As on Si's site next to F on C's site in 4H-SiC [P63mc] (4H polytype, charge +1, spin 1/2, on the hexagonal site of Si and the quasi-cubic site of C, about C1 symmetry, nucleus: Si with 4 C at 1.88 to 1.89 Å, 2.94 Å from the atom with the most spin) was studied in PBEsol on HSE06 geometries (remark: the isotropic part lacks core polarization), where its A_iso(²⁹Si) equals -36.3 MHz and its anisotropic ²⁹Si hyperfine constant b (A∥ = a + 2b) equals -1.73 MHz.